{"formula": "amorphous oxide with a metal composition of In:Ga:Zn = 1:2:1", "case": "O atom (bonded to 1 In, 1 Ga and 1 Zn; 3.23 Å from the defect) at interstitial H (charge +1; as a hydroxyl; nearest metals Ga at 2.4 Å, Ga at 2.8 Å, Ga at 2.8 Å, Zn at 2.8 Å and Ga at 2.9 Å)", "xc": "r2SCAN", "remark": "not checked against measurements; a learned potential made the glass; includes a lasting rearrangement of the glass; without the cell's charged background, about 0.2 eV higher per unit of positive charge; with the core hole its sign may differ", "initial-state contribution to the O 1s binding energy shift from the average over O atoms in the defect-free film [eV]": 0.35, "defect-induced initial-state shift in the O 1s binding energy of the same atom [eV]": -0.01}
{"formula": "non-crystalline InGaZnO4 formed by cooling at 3 kelvin per picosecond", "case": "O atom (bonded to 3 In and 1 Zn; 3.48 Å from the defect) at an O vacancy with one H 2.3 Å away (charge -1; as H on metal; the missing O was bonded to 2 In and 1 Ga; the metals nearest to the vacant site are Ga at 1.4 Å, In at 1.8 Å, In at 2.2 Å, Ga at 3.3 Å and Zn at 3.5 Å)", "xc": "r2SCAN", "remark": "not checked against measurements; a learned potential made the glass; metals trap two of the electrons, and in HSE06 such forms are almost never as stable as charge +1; without the cell's charged background, about 0.2 eV higher per unit of positive charge; with the core hole its sign may differ", "initial-state contribution to the O 1s binding energy shift from the average over O atoms in the defect-free film [eV]": 0.03, "defect-induced initial-state shift in the O 1s binding energy of the same atom [eV]": -0.12}
{"formula": "amorphous gallium zinc oxide with an atomic Ga:Zn ratio of 5:1", "case": "O atom (bonded to 3 Ga; 2.48 Å from the defect) at an O vacancy (charge +2; the missing O was bonded to 3 Ga; nearest metals Ga at 1.8 Å, Ga at 2.0 Å, Ga at 2.4 Å, Ga at 3.2 Å and Ga at 3.2 Å)", "xc": "r2SCAN", "remark": "not checked against measurements; a learned potential made the glass; without the cell's charged background, about 0.2 eV higher per unit of positive charge; with the core hole its sign may differ", "initial-state contribution to the O 1s binding energy shift from the average over O atoms in the defect-free film [eV]": 0.17, "defect-induced initial-state shift in the O 1s binding energy of the same atom [eV]": -0.02}
{"formula": "amorphous In-Zn oxide (In:Zn = 1:2)", "case": "O atom (bonded to 4 Zn; to 3 Zn without the defect; 3.98 Å from the defect) at interstitial H (charge -1; as a hydroxyl; nearest metals Zn at 2.4 Å, Zn at 2.5 Å, Zn at 2.5 Å, Zn at 2.5 Å and In at 3.1 Å)", "xc": "r2SCAN", "remark": "not checked against measurements; a learned potential made the glass; it may ionize in a larger cell; metals trap two of the electrons, and in HSE06 such forms are almost never as stable as charge +1; includes a lasting rearrangement of the glass; without the cell's charged background, about 0.2 eV higher per unit of positive charge; with the core hole its sign may differ", "initial-state contribution to the O 1s binding energy shift from the average over O atoms in the defect-free film [eV]": -0.61, "defect-induced initial-state shift in the O 1s binding energy of the same atom [eV]": 0.24}
{"formula": "amorphous indium zinc oxide with an atomic In:Zn ratio of 5:1", "case": "O atom (bonded to 4 In; 3.60 Å from the defect) at an O vacancy with one H 2.8 Å away (charge -1; as H on metal; the missing O was bonded to 3 In; the metals nearest to the vacant site are In at 1.5 Å, In at 1.9 Å, In at 2.3 Å, In at 2.8 Å and In at 3.4 Å)", "xc": "r2SCAN", "remark": "not checked against measurements; a learned potential made the glass; metals trap two of the electrons, and in HSE06 such forms are almost never as stable as charge +1; without the cell's charged background, about 0.2 eV higher per unit of positive charge; with the core hole its sign may differ", "initial-state contribution to the O 1s binding energy shift from the average over O atoms in the defect-free film [eV]": -0.21, "defect-induced initial-state shift in the O 1s binding energy of the same atom [eV]": -0.10}
{"formula": "amorphous oxide with a metal composition of In:Ga:Zn = 2:1:1", "case": "O atom (bonded to 4 In; 3.45 Å from the defect) at an O vacancy (charge 0; the missing O was bonded to 1 In, 2 Ga and 1 Zn; nearest metals Ga at 1.6 Å, Ga at 1.6 Å, In at 2.2 Å, Zn at 2.4 Å and In at 3.7 Å)", "xc": "r2SCAN", "remark": "not checked against measurements; a learned potential made the glass; with the core hole its sign may differ", "initial-state contribution to the O 1s binding energy shift from the average over O atoms in the defect-free film [eV]": 0.05, "defect-induced initial-state shift in the O 1s binding energy of the same atom [eV]": 0.06}
{"formula": "amorphous In-Zn oxide (In:Zn = 2:1)", "case": "O atom (bonded to 2 In and 2 Zn; 3.44 Å from the defect) at interstitial H (charge -1; as H on metal; nearest metals In at 1.8 Å, In at 1.9 Å, Zn at 2.6 Å, In at 3.2 Å and Zn at 3.5 Å)", "xc": "r2SCAN", "remark": "not checked against measurements; a learned potential made the glass; usually not the lowest form at this charge; without the cell's charged background, about 0.2 eV higher per unit of positive charge; with the core hole its sign may differ", "initial-state contribution to the O 1s binding energy shift from the average over O atoms in the defect-free film [eV]": 0.03, "defect-induced initial-state shift in the O 1s binding energy of the same atom [eV]": 0.28}
{"formula": "amorphous In-Ga-Zn oxide (In:Ga:Zn = 1:4:1)", "case": "O atom (bonded to 3 Ga and 1 Zn; 3.47 Å from the defect) at an O vacancy (charge 0; the missing O was bonded to 1 In, 1 Ga and 2 Zn; nearest metals Zn at 1.7 Å, In at 1.7 Å, Zn at 1.8 Å, Ga at 2.4 Å and Ga at 3.6 Å)", "xc": "r2SCAN", "remark": "not checked against measurements; a learned potential made the glass; with the core hole its sign may differ", "initial-state contribution to the O 1s binding energy shift from the average over O atoms in the defect-free film [eV]": 0.53, "defect-induced initial-state shift in the O 1s binding energy of the same atom [eV]": 0.20}